Calculated properties

Crystal & Symmetry & Method & Result \\
\hline
trigonal In2Al4As3Bi3 & P3m1, No. 156 & vdW-DF2 & lowest optical phonon at the zone centre (negative if imaginary) 24.44 cm⁻¹ \\
tetragonal RuPd8 & I4/mmm, No. 139 & LDA & calculated band gap 0.0 eV \\